Simulation summary

crystal  symmetry  system  method  surface energy γ [J m-2]
V5B6  Pmma  (113) surface  r2SCAN meta-GGA  3.20